DFT results

We ran r2SCAN on a B dopant on a Hf site (B(Hf)) in ordered Hf0.5Zr0.5O2 [P21, no. 4] (ordered alloy) and found that its nearest-neighbor B-O distance (charge state +3) is 1.41 Å, its distance of the B atom from the lattice site, charge +3 is 1.12 Å, its nearest-neighbor B-O distance (charge state +2) is 1.44 Å and its distance of the B atom from the lattice site, charge +2 is 1.10 Å.

When a B interstitial defect (B(i)) in rhombohedral BaTiO3 is calculated with HSE06 (remark: this charge state isn't settled), the nearest-neighbor B-O distance (charge state +3) is 1.35 Å and the nearest-neighbor B-O distance (charge state +2) is 1.36 Å.

We ran r2SCAN on B on Y's site in rhombohedral YOF [R-3m] (remark: this charge state isn't settled) and found that its nearest-neighbor B-O distance (charge state +3) is 1.43 Å, its distance of the B atom from the lattice site, charge +3 is 1.04 Å, its nearest-neighbor B-O distance (charge state +2) is 1.46 Å, its distance of the B atom from the lattice site, charge +2 is 0.97 Å, its nearest-neighbor B-O distance (charge state 0) is 1.51 Å and its distance of the B atom from the lattice site, charge 0 is 0.97 Å.

We ran DD-RSH-CAM on a B dopant on an O site (B(O)) in Y3Al5O12 garnet (remark: this charge state isn't settled) and found that its nearest-neighbor B-O distance (charge state +1) is 1.54 Å, its distance of the B atom from the lattice site, charge +1 is 1.36 Å, its nearest-neighbor B-O distance (charge state 0) is 1.67 Å, its distance of the B atom from the lattice site, charge 0 is 0.68 Å, its nearest-neighbor B-Al distance (charge state -1) is 1.98 Å and its distance of the B atom from the lattice site, charge -1 is 0.16 Å.

We ran r2SCAN on a B interstitial defect (B(i)) in ZnInGaO4 [R3m, no. 160] and found that its nearest-neighbor B-O distance (charge state +3) is 1.38 Å.

When a B interstitial defect (B(i)) in B1 MgO is calculated with DD-RSH-CAM, the nearest-neighbor B-O distance (charge state +3) is 1.47 Å, the nearest-neighbor B-O distance (charge state 0) is 1.26 Å, the nearest-neighbor B-O distance (charge state -1) is 1.35 Å, the nearest-neighbor B-O distance (charge state -2) is 1.43 Å and the nearest-neighbor B-O distance (charge state -3) is 1.53 Å.

We ran DD-RSH-CAM on a B interstitial defect (B(i)) in B-Ta2O5 and found that its nearest-neighbor B-O distance (charge state +3) is 1.38 Å, its nearest-neighbor B-O distance (charge state +2) is 1.36 Å and its nearest-neighbor B-O distance (charge state +1) is 1.43 Å.

When a B dopant on an O site (B(O)) in cubic perovskite SrTiO3 is calculated with DD-RSH-CAM, the nearest-neighbor B-O distance (charge state +5) is 1.35 Å, the distance of the B atom from the lattice site, charge +5 is 2.55 Å, the nearest-neighbor B-Ti distance (charge state -3) is 1.95 Å and the distance of the B atom from the lattice site, charge -3 is 0.12 Å.

When a B dopant on an O site (B(O)) in α-Ga2O3 [R-3c, no. 167] is calculated with DD-RSH-CAM, the nearest-neighbor B-O distance (charge state +5) is 1.43 Å, the distance of the B atom from the lattice site, charge +5 is 2.35 Å, the nearest-neighbor B-O distance (charge state +3) is 1.37 Å, the distance of the B atom from the lattice site, charge +3 is 2.88 Å, the nearest-neighbor B-O distance (charge state +1) is 1.50 Å and the distance of the B atom from the lattice site, charge +1 is 2.47 Å.

When a B interstitial defect (B(i)) in sinoite (Si2ON2) is calculated with DD-RSH-CAM, the nearest-neighbor B-O distance (charge state +3) is 1.32 Å, the nearest-neighbor B-O distance (charge state +2) is 1.47 Å, the nearest-neighbor B-N distance (charge state +1) is 1.39 Å, the nearest-neighbor B-O distance (charge state 0) is 1.23 Å, the nearest-neighbor B-O distance (charge state -1) is 1.28 Å and the nearest-neighbor B-O distance (charge state -2) is 1.42 Å.

We ran DD-RSH-CAM on a B interstitial defect (B(i)) in rutile SnO2 and found that its nearest-neighbor B-O distance (charge state +3) is 1.49 Å.

When a B dopant on a Si site (B(Si)) in hafnon (HfSiO4) is calculated with HSE06, the nearest-neighbor B-O distance (charge state -1) is 1.49 Å and the distance of the B atom from the lattice site, charge -1 is 0.01 Å.

When a B interstitial defect (B(i)) in cuprite (Cu2O) is calculated with HSE06 (remark: this charge state isn't settled), the nearest-neighbor B-O distance (charge state +1) is 1.26 Å, the nearest-neighbor B-O distance (charge state 0) is 1.31 Å and the nearest-neighbor B-O distance (charge state -1) is 1.37 Å.